According to r2SCAN+rVV10, the reaction Hf(NMe2)4 → Hf(NMe2)3* + NMe2* (Hf(NMe2)4 = tetrakis(dimethylamido)hafnium) at a full inhibitor layer of diethyl disulfide (bound by Et2S2 → 2 C2H5S*; 2.5 per nm²), less one molecule per cell, on clean (0001) surface of ruthenium (1.57 nm² cell) (remark: not checked against measurements) has a ΔETS (vs. separated reactants) of -0.91 eV, an ETS − EIS, with the adsorbed state as initial state (IS) of 0.52 eV, a transition-state energy difference between the inhibited and uninhibited surfaces (inhibited − uninhibited, each at its best site) of 2.29 eV and a final-state energy with products adsorbed, relative to reactants at infinite separation of -1.26 eV. At the rev-vdW-DF2//r2SCAN+rVV10 level, Mo(C6H6)2 adsorbed on a full inhibitor layer of acetylacetone (enol) (bound by Hacac + NH2* → C5H7O2* + NH3; 3.4 per nm²), less one molecule per cell, on amorphous Si3N4 with 4.3 NH2 and 4.3 NH per nm² (1.16 nm² cell) (remark: not checked against measurements; a structure isn't fully relaxed; one patch of a glass that a learned potential made; the slab has a lower form) shows an energy change on adsorption of the intact molecule (negative if bound) of -0.62 eV. According to r2SCAN+rVV10, the reaction C10H23Si* + H2 → C10H24Si + H* at a full inhibitor layer of (dimethylamino)dimethyl(octyl)silane (bound by SiMe2(nOct)(NMe2) + H* → SiC10H23* + C2H7N; 2.8 per nm²) on amorphous SiO2 with 4.1 OH per nm² (1.45 nm² cell) (remark: this method missed its lab check on layers' densities and losses; crowded by its periodic images; one patch of a glass that a learned potential made; the reference surface relaxed to a lower form; the slab has a lower form) has an ETS − EIS, with the adsorbed state as initial state (IS) of 2.45 eV and a ΔETS (vs. separated reactants) of 2.41 eV. According to optB88-vdW//r2SCAN+rVV10, tricarbonyl(trimethylenemethane)ruthenium adsorbed on a full inhibitor layer of (dimethylamino)trimethylsilane (bound by SiMe3(NMe2) → SiC3H9* + C2H6N*; 0.8 per nm²) on bare amorphous HfO2 (1.19 nm² cell) (remark: not checked against measurements; one patch of a glass that a learned potential made) has an energy change on adsorption of the intact molecule (negative if bound) of -1.19 eV. At the transition-state theory on r2SCAN+rVV10 level, the reaction Ru(tmm)(CO)3 → Ru(tmm)(CO)2* + CO (Ru(tmm)(CO)3 = tricarbonyl(trimethylenemethane)ruthenium) on 4H-SiC(0001) with 1 ML of H (one atop each surface Si) (0.98 nm² cell, gas at 10 Pa) (remark: this method missed its lab check on sticking probabilities; on the hexagonally stacked one of this polytype's two terraces) shows a log10 of the net turnover frequency in s⁻¹ at 150 °C, neglecting competing reactions of -18.7, a log10 of the net turnover frequency in s⁻¹ at 250 °C, neglecting competing reactions of -14.9, a log10 of the net turnover frequency in s⁻¹ at 350 °C, neglecting competing reactions of -12.3 and a log10 of the net turnover frequency in s⁻¹ at 450 °C, neglecting competing reactions of -10.4. According to optB88-vdW//r2SCAN+rVV10, the reaction GaCl3 → GaCl2* + Cl* at a full inhibitor layer of aniline (bound by aniline → C6H6N* + ½ H2; 4.5 per nm²), less one molecule per cell, on bare TiN(100) surface (1.78 nm² cell) (remark: not checked against measurements) has a final-state energy with products adsorbed, relative to reactants at infinite separation of -2.60 eV. At the transition-state theory on r2SCAN+rVV10 level, the reaction [C8H18O3P]H* + HfCp(NMe2)3 → [C8H18O3P]Hf(C5H5)(NMe2)2* + HNMe2 (HfCp(NMe2)3 = (cyclopentadienyl)tris(dimethylamido)hafnium) at a full inhibitor layer of octylphosphonic acid (bound by OctPO3H2 → PC8H18O3* + ½ H2; 5.4 per nm²) on clean (110) surface of tungsten (1.48 nm² cell, gas at 10 Pa) (remark: not checked against measurements; from a constrained structure, not a true saddle; with estimated vibrations) shows a common logarithm of the forward reaction rate coefficient (per second, from the adsorbed state) at 250 °C of -82.5. According to optB88-vdW//r2SCAN+rVV10, the reaction 2 PC8H18O3* → PC8H18O2* + PC8H17O3* + HO* at a full inhibitor layer of octylphosphonic acid (bound by OctPO3H2 → PC8H18O3* + ½ H2; 5.4 per nm²) on clean (111) surface of copper (1.48 nm² cell) (remark: r2SCAN+rVV10 missed its lab check on layers' densities and losses; other bonds change too; the products may lie far above their lowest places) has a reaction energy excluding product desorption of 2.22 eV. At the optB88-vdW//r2SCAN+rVV10 level, the reaction AlCl3 → AlCl* + Cl* + Cl* (in which further bonds part too) on clean (110) surface of molybdenum (1.12 nm² cell) (remark: r2SCAN+rVV10 missed its lab check on barriers; the saddle may be that of another motion) shows an ETS − EIS, with the adsorbed state as initial state (IS) of 0.21 eV and a ΔETS (vs. separated reactants) of -2.41 eV. At the transition-state theory on optB88-vdW//r2SCAN+rVV10 level, the reaction MoO2Cl2 → MoO2Cl* + Cl* at a full inhibitor layer of aniline (bound by aniline + OH* → C6H6N* + H2O; 4.9 per nm²), less one molecule per cell, on hydroxylated wurtzite ZnO(0001) (5.6 bridging OH/nm²) (1.44 nm² cell, gas at 10 Pa) (remark: not checked against measurements; from a constrained structure, not a true saddle; the polar slab has an unscreened field; the top may be a constrained point on the way into the layer; the top of the way in, as none of the reaction's own was located; with estimated vibrations) shows a common logarithm of the forward reaction rate coefficient (per second, from the adsorbed state) at 400 °C of 9.0. According to transition-state theory on r2SCAN+rVV10, the reaction O-H* + MoCl5 → O-MoCl4* + HCl at a full inhibitor layer of trimethoxy(phenyl)silane (bound by SiPh(OMe)3 + H* → SiC8H11O2* + CH4O; 1.8 per nm²), less one molecule per cell, on amorphous Al2O3 with 7.2 OH per nm² (1.11 nm² cell, gas at 10 Pa) (remark: not checked against measurements; one patch of a glass that a learned potential made; the slab has a lower form; with estimated vibrations) has an Arrhenius activation energy of the reaction from the adsorbed state at 400 °C of 0.66 eV, a lg(A/s⁻¹) for the forward reaction of the adsorbed reactant, T = 400 °C of 13.2, a common logarithm of the forward reaction rate coefficient (per second, from the adsorbed state) at 400 °C of 8.3, a log10(k_rev/s⁻¹) at 400 °C of 8.7 and a log10 of the reaction probability at 400 °C of 0.0. According to transition-state theory on rev-vdW-DF2//r2SCAN+rVV10, the reaction Ru(tmm)(CO)3 → Ru(tmm)(CO)2* + CO (Ru(tmm)(CO)3 = tricarbonyl(trimethylenemethane)ruthenium) at a full inhibitor layer of aniline (bound by aniline + OH* → C6H6N* + H2O; 2.7 per nm²) on model native oxide of Mo: a-MoO3, 4.1 OH nm⁻² (1.46 nm² cell, gas at 10 Pa) (remark: not checked against measurements; a structure isn't fully relaxed; from a constrained structure, not a true saddle; one patch of a glass that a learned potential made; with estimated vibrations) has a log10 of the net turnover frequency in s⁻¹ at 150 °C, neglecting competing reactions of -13.2, a log10 of the net turnover frequency in s⁻¹ at 250 °C, neglecting competing reactions of -10.6 and a log10 of the net turnover frequency in s⁻¹ at 350 °C, neglecting competing reactions of -8.8.